First-principles data

Y6Ir5Ag (Immm); DFT-r2SCAN; density of states at the Fermi level 0.42 per eV per atom
Ni2PdPt (P4/mmm); DFT-r2SCAN; electron occupation of the 3d subshell per nickel atom 8.7; Ni 3d-band center vs. E$_{F}$ (occupied states) -1.99 eV; electron occupation of the 4d subshell per palladium atom 9.3; Pd 4d-band center vs. E$_{F}$ (occupied states) -3.45 eV; electron occupation of the 5d subshell per platinum atom 9.1; Pt 5d-band center vs. E$_{F}$ (occupied states) -3.56 eV
La3U2Tc4 (C2/m); DFT-r2SCAN; ε$_{2}$ at 0.5 eV excluding the intraband (Drude) term 83; ε$_{2}$ at 0.75 eV excluding the intraband (Drude) term 60; ε$_{2}$ at 1 eV excluding the intraband (Drude) term 52; ε$_{2}$ at 1.25 eV excluding the intraband (Drude) term 44; ε$_{2}$ at 1.5 eV excluding the intraband (Drude) term 39; ε$_{2}$ at 2 eV excluding the intraband (Drude) term 26
Zr$_{2}$Pd$_{3}$Au$_{3}$ intermetallic (R32, #155); DFT-r2SCAN; shear modulus 29.5 GPa; elastic modulus 83.7 GPa; Poisson's coefficient ν 0.42; ρ 13 g cm⁻³; bulk modulus −V(∂P/∂V) 170 GPa; elastic anisotropy index Aᵁ 16
CoV2S6 (C2/m); r²SCAN+rVV10; Co 3d partial density of states at the Fermi level per eV per Co atom 0.27; V 3d partial density of states at the Fermi level per eV per V atom 0.19; S 3p partial density of states at the Fermi level per eV per S atom 0.11
Sc$_{2}$SbSe (Pnma, #62); DFT-r2SCAN; lightness (L*) 66; CIE 1976 a* coordinate -3; b* (CIELAB color) -1; C*$_{ab}$ 4
C$_{2}$H$_{4}$N$_{2}$O$_{4}$ (P$\bar{1}$, #2); r²SCAN+rVV10; shear modulus 6.6 GPa; elastic modulus 17.3 GPa; Poisson's coefficient ν 0.32; ρ 1.79 g cm⁻³; bulk modulus −V(∂P/∂V) 14.8 GPa; elastic anisotropy index Aᵁ 6.6
FeRh4CuIn2 (P4/mmm); r²SCAN + SOC; magnetocrystalline anisotropy K -0.42 MJ/m³; E$_{MCA}$ -0.31 meV per magnetic atom; spin magnetization 0.48 T
LaFe2Al (R3m); DFT-r2SCAN; enthalpy of formation -0.02 eV per atom
Ta2MnB2 (Immm); DFT-r2SCAN; modulus of the manganese nuclear quadrupole coupling e²Qq/h 24.6 MHz; maximum manganese nuclear quadrupole resonance (NQR) frequency 7.20 MHz; principal EFG component V$_{zz}$ at the B site -0.36 ×10²¹ V/m²; η of the EFG at B 0.55; modulus of the boron nuclear quadrupole coupling e²Qq/h 0.349 MHz; maximum boron nuclear quadrupole resonance (NQR) frequency 0.183 MHz
zirconium gold gallium carbide Zr$_{4}$AuGaC$_{2}$ (P$\bar{6}$m2, #187); DFT-r2SCAN; ⟨V$_{Bader}$⟩(Zr) 13.7 Å3; ⟨V$_{Bader}$⟩(Au) 26.4 Å3; ⟨V$_{Bader}$⟩(Ga) 25.2 Å3; ⟨V$_{Bader}$⟩(C) 14.7 Å3
InCrTeO$_{6}$ (P$\bar{3}$1c, #163); r²SCAN+U shifted to the HSE06 gap; ordinary index n$_{o}$ at 589 nm (E ⊥ c) 2.10; refractive index at 589 nm for light polarized along c 1.98